Relaxed structures from a DFT study of S on Si's site at the 30° Shockley partial in Si (Fd-3m)

They can include metastable forms and reference structures, such as a clean host or a free molecule. Learned potentials proposed many of the starting structures, and made any amorphous part.

The defect in the dipole's cell (SSi575), relaxed in r2SCAN:
576
Lattice="20.5541 -18.8822 0.9265 19.5229 18.8822 -0.7957 0 0 15.3992" pbc="T T T"
Si 11.991 9.033 -0.315
Si 27.574 9.796 -0.252
Si 25.377 6.674 -0.173
Si 25.36 9.02 -0.179
Si 14.23 9.816 -0.199
Si 14.256 12.185 -0.179
Si 16.548 3.532 -0.078
Si 16.496 5.889 -0.146
Si 23.169 5.885 -0.116
Si 18.721 6.669 -0.117
Si 18.703 9.026 -0.135
Si 20.927 9.808 -0.13
Si 20.938 12.164 -0.104
Si 23.158 12.948 -0.13
Si 16.5 12.957 -0.115
Si 23.194 15.304 -0.066
Si 21.029 2.743 -0.03
Si 23.241 3.535 -0.05
Si 16.56 15.316 -0.045
Si 18.803 16.108 -0.02
Si 12.379 -0.416 0.142
Si 18.917 -0.397 0.089
Si 14.55 0.387 0.072
Si 21.123 0.389 0.072
Si 12.423 -2.785 0.266
Si 25.763 -2.738 0.262
Si 28.091 -6.651 0.408
Si 10.29 -6.045 0.434
Si 10.285 -3.735 0.436
Si 30.324 -5.823 0.51
Si 30.328 -3.428 0.453
Si 8.054 -6.748 0.563
Si 5.88 -2.778 0.671
Si 32.599 -2.697 0.824
Si 5.954 -0.396 0.847
Si 3.79 0.408 0.936
Si 39.555 -0.406 1.059
Si 37.366 0.401 1.106
Si 4.068 2.764 1.156
Si 6.335 3.53 1.24
Si 32.821 -0.346 1.265
Si 6.379 5.896 1.317
Si 33.213 3.598 1.357
Si 31.081 2.817 1.458
Si 33.16 5.929 1.452
Si 8.627 6.651 1.519
Si 28.702 6.659 1.605
Si 10.876 9.847 1.582
Si 9.187 -0.63 1.717
Si 10.95 2.692 1.681
Si 13.134 5.88 1.683
Si 26.491 5.903 1.746
Si 15.354 9.034 1.739
Si 28.701 9.016 1.651
Si 13.172 3.516 1.765
Si 26.575 3.561 1.806
Si 19.838 5.882 1.817
Si 15.364 6.671 1.762
Si 22.054 6.666 1.808
Si 22.033 9.018 1.792
Si 17.587 9.812 1.786
Si 24.249 9.797 1.754
Si 24.253 12.146 1.777
Si 17.605 12.172 1.813
Si 19.835 12.955 1.83
Si 17.678 2.743 1.869
Si 24.371 2.746 1.883
Si 19.895 3.527 1.877
Si 19.887 15.312 1.898
Si 22.114 16.107 1.882
Si 15.596 -0.404 2.045
Si 22.278 -0.396 1.988
Si 28.838 -0.353 1.951
Si 11.246 0.364 2.038
Si 17.801 0.39 2.009
Si 24.486 0.396 1.951
Si 17.977 -16.113 2.069
Si 20.2 -15.318 2.063
Si 20.247 -12.961 2.14
Si 20.183 -3.533 2.118
Si 15.725 -2.759 2.13
Si 22.401 -2.748 2.126
Si 15.84 -12.157 2.181
Si 22.476 -12.176 2.161
Si 15.83 -9.812 2.218
Si 22.492 -9.815 2.194
Si 18.043 -9.025 2.186
Si 24.724 -9.034 2.245
Si 18.02 -6.673 2.177
Si 24.714 -6.67 2.226
Si 13.57 -5.916 2.24
Si 20.237 -5.887 2.171
Si 13.527 -3.561 2.192
Si 26.909 -3.511 2.23
Si 30.896 0.645 2.245
Si 11.389 -9.082 2.341
Si 26.945 -5.877 2.307
Si 9.171 -2.891 2.327
Si 29.133 -2.684 2.317
Si 29.202 -9.847 2.405
Si 11.376 -6.741 2.369
Si 31.45 -6.651 2.467
Si 6.943 -5.965 2.5
Si 6.963 -3.625 2.546
Si 33.697 -5.891 2.662
Si 33.74 -3.522 2.734
Si 7.258 0.362 2.696
Si 36.013 -2.767 2.812
Si 2.719 -0.406 2.855
Si 0.529 0.4 2.904
Si 36.291 -0.412 3.025
Si 34.126 0.394 3.116
Si 7.479 2.704 3.148
Si 34.216 2.77 3.273
Si 32.03 6.649 3.402
Si 9.749 3.433 3.537
Si 9.753 5.825 3.478
Si 11.992 9.033 3.535
Si 29.771 6.008 3.575
Si 11.987 6.651 3.581
Si 27.578 9.795 3.585
Si 14.317 2.735 3.731
S 29.657 3.712 3.655
Si 16.491 5.885 3.704
Si 23.17 5.883 3.733
Si 18.716 6.667 3.733
Si 25.379 6.674 3.683
Si 18.702 9.024 3.714
Si 25.361 9.022 3.67
Si 14.229 9.819 3.652
Si 20.926 9.808 3.719
Si 14.25 12.19 3.673
Si 20.943 12.165 3.743
Si 16.493 12.959 3.74
Si 23.166 12.95 3.717
Si 21.021 2.741 3.811
Si 27.534 2.782 3.816
Si 16.541 3.526 3.772
Si 23.228 3.531 3.791
Si 16.546 15.319 3.813
Si 23.216 15.308 3.778
Si 18.788 16.108 3.836
Si 18.954 -0.399 3.925
Si 25.535 -0.369 3.928
Si 21.159 0.389 3.908
Si 27.722 0.419 3.865
Si 21.28 -16.114 3.984
Si 16.898 -15.313 4.021
Si 23.522 -15.321 4.015
Si 19.054 -2.754 4.031
Si 12.227 -0.433 4.047
Si 14.439 0.384 3.951
Si 16.925 -12.958 4.093
Si 23.58 -12.961 4.09
Si 19.145 -12.17 4.074
Si 19.151 -9.813 4.108
Si 21.375 -9.028 4.116
Si 21.357 -6.67 4.104
Si 16.897 -5.905 4.103
Si 23.584 -5.886 4.135
Si 16.846 -3.549 4.053
Si 23.534 -3.527 4.074
Si 12.416 -2.781 4.122
Si 25.759 -2.726 4.121
Si 25.821 -12.186 4.159
Si 12.487 -9.881 4.233
Si 25.847 -9.817 4.183
Si 14.702 -9.059 4.153
Si 14.685 -6.703 4.151
Si 28.086 -9.035 4.302
Si 28.094 -6.654 4.257
Si 10.245 -5.925 4.289
Si 10.226 -3.563 4.298
Si 30.344 -3.444 4.296
Si 8.047 -6.737 4.406
Si 30.332 -5.834 4.356
Si 5.92 -2.796 4.512
Si 6.134 -0.433 4.634
Si 32.623 -2.713 4.656
Si 3.927 0.391 4.74
Si 30.902 0.611 4.695
Si 39.493 -0.406 4.949
Si 32.978 -0.373 5.016
Si 37.3 0.399 5.01
Si 4.086 2.755 4.996
Si 6.349 3.519 5.074
Si 33.091 3.627 5.181
Si 6.388 5.888 5.158
Si 33.143 5.954 5.32
Si 30.884 2.863 5.377
Si 8.633 6.648 5.364
Si 10.875 9.845 5.433
Si 10.924 2.678 5.545
Si 13.126 5.87 5.536
Si 28.674 6.694 5.531
Si 28.685 9.039 5.499
Si 13.159 3.501 5.619
Si 26.468 5.907 5.62
Si 15.358 6.663 5.612
Si 15.353 9.027 5.586
Si 22.031 9.016 5.641
Si 17.586 9.807 5.635
Si 24.246 9.796 5.605
Si 24.248 12.144 5.63
Si 28.986 -0.349 5.724
Si 17.68 2.744 5.715
Si 24.295 2.743 5.743
Si 19.895 3.528 5.725
Si 26.474 3.565 5.721
Si 19.836 5.882 5.665
Si 22.052 6.664 5.657
Si 17.609 12.167 5.659
Si 19.839 12.953 5.676
Si 19.895 15.311 5.741
Si 22.124 16.107 5.721
Si 15.631 -0.405 5.849
Si 17.826 0.391 5.83
Si 17.958 -16.115 5.935
Si 20.186 -15.317 5.923
Si 22.243 -0.402 5.865
Si 24.437 0.395 5.85
Si 20.24 -12.96 5.994
Si 15.832 -12.159 6.032
Si 22.469 -12.172 6.015
Si 22.49 -9.812 6.045
Si 18.038 -9.028 6.036
Si 18.014 -6.676 6.031
Si 20.231 -5.892 6.023
Si 13.534 -3.565 6.039
Si 20.175 -3.538 5.969
Si 15.73 -2.76 5.97
Si 22.391 -2.753 5.98
Si 11.092 0.345 5.987
Si 15.822 -9.812 6.07
Si 24.724 -9.03 6.096
Si 24.719 -6.666 6.075
Si 13.575 -5.92 6.08
Si 26.922 -3.505 6.076
Si 29.158 -2.685 6.147
Si 11.385 -9.088 6.165
Si 11.379 -6.747 6.166
Si 26.953 -5.874 6.154
Si 29.203 -9.851 6.253
Si 31.445 -6.653 6.321
Si 9.145 -2.88 6.303
Si 6.936 -5.967 6.353
Si 6.945 -3.629 6.423
Si 33.689 -5.89 6.517
Si 33.728 -3.519 6.598
Si 7.096 0.391 6.648
Si 35.992 -2.761 6.672
Si 2.78 -0.405 6.651
Si 0.587 0.399 6.713
Si 36.15 -0.396 6.921
Si 9.145 -0.626 6.958
Si 33.939 0.423 7.034
Si 7.454 2.722 7.017
Si 34.11 2.786 7.118
Si 9.747 5.83 7.332
Si 32.027 6.714 7.268
Si 9.736 3.441 7.392
Si 29.818 3.554 7.377
Si 29.827 5.909 7.403
Si 11.985 6.651 7.431
Si 11.992 9.031 7.384
Si 27.562 9.811 7.434
Si 25.36 6.678 7.547
Si 25.352 9.023 7.524
Si 14.231 9.815 7.498
Si 14.257 12.183 7.517
Si 14.33 2.735 7.578
Si 27.636 2.764 7.594
Si 16.548 3.532 7.621
Si 16.495 5.889 7.553
Si 23.154 5.883 7.59
Si 18.719 6.668 7.584
Si 18.702 9.025 7.565
Si 20.926 9.807 7.57
Si 20.937 12.163 7.595
Si 23.158 12.948 7.569
Si 16.5 12.956 7.583
Si 23.195 15.304 7.632
Si 25.621 -0.395 7.75
Si 27.829 0.419 7.654
Si 20.996 2.74 7.672
Si 23.194 3.533 7.659
Si 16.559 15.315 7.654
Si 18.802 16.108 7.679
Si 21.291 -16.114 7.827
Si 12.381 -0.416 7.84
Si 18.911 -0.4 7.787
Si 14.552 0.387 7.77
Si 21.114 0.387 7.771
Si 16.833 -15.317 7.861
Si 23.533 -15.323 7.855
Si 16.907 -12.962 7.948
Si 23.585 -12.964 7.933
Si 19.131 -12.176 7.926
Si 16.84 -3.541 7.906
Si 23.531 -3.535 7.921
Si 19.048 -2.753 7.883
Si 25.827 -12.193 8.003
Si 19.145 -9.819 7.957
Si 25.848 -9.823 8.03
Si 14.708 -9.038 8.007
Si 21.37 -9.033 7.966
Si 14.683 -6.688 8.005
Si 21.355 -6.676 7.953
Si 16.893 -5.895 7.955
Si 23.582 -5.893 7.984
Si 12.424 -2.785 7.964
Si 25.757 -2.745 7.963
Si 12.493 -9.823 8.09
Si 28.089 -6.658 8.108
Si 10.289 -6.046 8.13
Si 10.286 -3.736 8.132
Si 28.086 -9.039 8.151
Si 30.324 -5.834 8.209
Si 30.33 -3.442 8.153
Si 8.049 -6.737 8.251
Si 5.88 -2.778 8.368
Si 32.6 -2.715 8.528
Si 5.956 -0.396 8.544
Si 3.793 0.408 8.633
Si 39.552 -0.405 8.758
Si 37.359 0.398 8.806
Si 4.074 2.763 8.851
Si 6.34 3.529 8.937
Si 32.819 -0.375 8.975
Si 6.381 5.894 9.016
Si 33.108 3.608 9.107
Si 33.134 5.945 9.171
Si 8.629 6.649 9.218
Si 30.905 2.866 9.329
Si 28.69 6.718 9.319
Si 28.685 9.054 9.333
Si 10.876 9.843 9.282
Si 9.188 -0.631 9.414
Si 10.952 2.692 9.381
Si 13.134 5.88 9.384
Si 26.494 5.898 9.45
Si 15.354 9.033 9.439
Si 13.174 3.516 9.466
Si 26.531 3.547 9.519
Si 19.833 5.881 9.521
Si 15.364 6.67 9.463
Si 22.048 6.666 9.514
Si 22.031 9.018 9.494
Si 17.587 9.811 9.486
Si 24.247 9.802 9.458
Si 24.252 12.149 9.477
Si 17.606 12.171 9.512
Si 19.836 12.954 9.529
Si 17.67 2.744 9.574
Si 24.335 2.745 9.572
Si 19.883 3.527 9.586
Si 19.889 15.311 9.597
Si 22.115 16.106 9.58
Si 15.596 -0.402 9.745
Si 22.264 -0.4 9.689
Si 28.823 -0.377 9.654
Si 11.247 0.364 9.736
Si 17.8 0.391 9.71
Si 24.467 0.392 9.655
Si 17.944 -16.114 9.763
Si 20.179 -15.319 9.757
Si 20.241 -12.963 9.839
Si 20.178 -3.536 9.817
Si 15.726 -2.756 9.829
Si 22.394 -2.752 9.825
Si 15.823 -12.159 9.891
Si 22.471 -12.179 9.86
Si 15.823 -9.811 9.921
Si 22.488 -9.819 9.893
Si 18.039 -9.028 9.886
Si 24.721 -9.04 9.943
Si 18.016 -6.675 9.877
Si 24.709 -6.678 9.925
Si 13.571 -5.91 9.939
Si 20.234 -5.891 9.87
Si 13.528 -3.557 9.891
Si 26.901 -3.526 9.927
Si 11.386 -9.069 10.044
Si 26.941 -5.889 10.006
Si 9.172 -2.892 10.025
Si 29.124 -2.703 10.008
Si 30.888 0.611 9.956
Si 29.202 -9.85 10.104
Si 11.376 -6.731 10.068
Si 31.451 -6.656 10.167
Si 6.943 -5.963 10.198
Si 6.963 -3.624 10.243
Si 33.7 -5.902 10.361
Si 33.747 -3.538 10.435
Si 7.259 0.36 10.395
Si 36.015 -2.772 10.513
Si 2.722 -0.407 10.551
Si 0.532 0.399 10.599
Si 36.292 -0.417 10.727
Si 34.127 0.384 10.819
Si 7.481 2.703 10.847
Si 34.199 2.765 10.983
Si 32.029 6.715 11.116
Si 9.75 3.431 11.237
Si 29.788 3.716 11.22
Si 9.754 5.824 11.178
Si 29.79 6.022 11.242
Si 11.991 9.033 11.236
Si 11.987 6.651 11.281
Si 27.579 9.808 11.288
Si 14.315 2.735 11.435
Si 27.652 2.771 11.434
Si 16.489 5.885 11.406
Si 23.176 5.884 11.433
Si 18.714 6.667 11.436
Si 25.386 6.677 11.383
Si 18.702 9.025 11.415
Si 25.365 9.025 11.369
Si 14.229 9.817 11.353
Si 20.926 9.809 11.421
Si 14.252 12.187 11.376
Si 20.944 12.166 11.444
Si 16.495 12.956 11.439
Si 23.167 12.952 11.418
Si 21.022 2.743 11.515
Si 16.539 3.527 11.478
Si 23.23 3.531 11.496
Si 16.551 15.315 11.513
Si 23.216 15.308 11.478
Si 18.792 16.107 11.535
Si 18.953 -0.396 11.627
Si 25.522 -0.396 11.623
Si 21.156 0.39 11.611
Si 27.694 0.404 11.551
Si 21.286 -16.115 11.668
Si 16.885 -15.314 11.722
Si 23.526 -15.322 11.704
Si 19.057 -2.75 11.731
Si 12.227 -0.432 11.747
Si 14.439 0.385 11.652
Si 16.921 -12.959 11.796
Si 23.581 -12.962 11.787
Si 19.141 -12.172 11.774
Si 19.148 -9.816 11.807
Si 21.372 -9.033 11.815
Si 21.352 -6.676 11.804
Si 16.905 -5.893 11.804
Si 23.577 -5.896 11.835
Si 16.85 -3.541 11.754
Si 23.525 -3.54 11.772
Si 12.417 -2.779 11.822
Si 25.744 -2.744 11.814
Si 25.822 -12.187 11.857
Si 12.511 -9.837 11.938
Si 25.846 -9.819 11.882
Si 14.716 -9.031 11.857
Si 14.695 -6.682 11.852
Si 28.086 -9.038 12.001
Si 28.093 -6.657 11.956
Si 10.246 -5.92 11.991
Si 10.227 -3.559 11.998
Si 30.344 -3.447 11.994
Si 8.046 -6.729 12.107
Si 30.331 -5.836 12.053
Si 5.922 -2.801 12.214
Si 6.135 -0.436 12.334
Si 32.631 -2.73 12.355
Si 3.928 0.389 12.439
Si 30.939 0.61 12.413
Si 39.501 -0.407 12.645
Si 32.992 -0.401 12.719
Si 37.312 0.398 12.706
Si 4.086 2.755 12.691
Si 6.349 3.519 12.771
Si 33.139 3.613 12.931
Si 6.388 5.888 12.857
Si 30.935 2.863 13.046
Si 33.148 5.948 13.011
Si 8.632 6.648 13.064
Si 10.874 9.849 13.133
Si 10.921 2.678 13.247
Si 13.124 5.869 13.237
Si 28.698 6.72 13.206
Si 28.691 9.053 13.204
Si 13.156 3.501 13.321
Si 26.501 5.902 13.303
Si 15.357 6.663 13.314
Si 15.352 9.027 13.288
Si 22.035 9.017 13.341
Si 17.586 9.807 13.336
Si 24.251 9.798 13.304
Si 24.249 12.145 13.331
Si 28.99 -0.351 13.397
Si 17.686 2.746 13.419
Si 24.35 2.749 13.427
Si 19.903 3.528 13.43
Si 26.548 3.552 13.363
Si 19.841 5.883 13.366
Si 22.057 6.665 13.356
Si 17.609 12.167 13.36
Si 19.84 12.953 13.376
Si 19.896 15.311 13.441
Si 22.125 16.107 13.422
Si 17.827 0.393 13.532
Si 24.445 0.396 13.545
Si 17.991 -16.118 13.614
Si 20.208 -15.318 13.608
Si 15.631 -0.402 13.551
Si 22.249 -0.399 13.565
Si 20.247 -12.96 13.689
Si 15.833 -12.155 13.736
Si 22.474 -12.172 13.712
Si 22.492 -9.812 13.743
Si 18.043 -9.025 13.737
Si 18.017 -6.673 13.731
Si 20.234 -5.889 13.723
Si 13.536 -3.56 13.74
Si 20.177 -3.535 13.669
Si 15.732 -2.756 13.671
Si 22.393 -2.751 13.678
Si 11.09 0.345 13.688
Si 15.828 -9.808 13.771
Si 24.725 -9.031 13.795
Si 24.718 -6.667 13.774
Si 13.578 -5.912 13.782
Si 26.919 -3.506 13.771
Si 29.155 -2.682 13.842
Si 11.39 -9.073 13.868
Si 11.382 -6.737 13.869
Si 26.952 -5.874 13.851
Si 29.202 -9.85 13.953
Si 31.445 -6.648 14.022
Si 9.145 -2.88 14.005
Si 6.94 -5.973 14.061
Si 6.947 -3.633 14.128
Si 33.691 -5.89 14.22
Si 33.733 -3.521 14.301
Si 7.093 0.39 14.349
Si 35.999 -2.762 14.371
Si 2.781 -0.405 14.351
Si 0.589 0.399 14.412
Si 36.166 -0.399 14.617
Si 9.143 -0.627 14.66
Si 33.963 0.428 14.725
Si 7.449 2.722 14.718
Si 34.231 2.778 14.802
Si 29.868 3.542 15.048
Si 9.745 5.831 15.032
Si 32.038 6.708 14.961
Si 9.732 3.441 15.093
Si 29.84 5.894 15.077
Si 11.982 6.652 15.132
Si 27.854 0.429 15.339
Si 14.329 2.735 15.278
Si 27.68 2.772 15.273
Si 25.641 -0.389 15.44
Si 21.298 -16.114 15.523
Si 16.916 -15.315 15.548
Si 23.536 -15.324 15.552
Si 16.929 -12.959 15.64
Si 23.586 -12.963 15.632
Si 19.145 -12.171 15.623
Si 16.843 -3.538 15.606
Si 23.537 -3.53 15.62
Si 19.051 -2.75 15.583
Si 25.828 -12.191 15.703
Si 19.153 -9.814 15.657
Si 25.848 -9.821 15.73
Si 14.712 -9.037 15.706
Si 21.376 -9.028 15.665
Si 14.685 -6.688 15.704
Si 21.36 -6.671 15.653
Si 16.896 -5.893 15.655
Si 23.586 -5.888 15.684
Si 12.499 -9.829 15.786
Si 28.086 -9.035 15.851
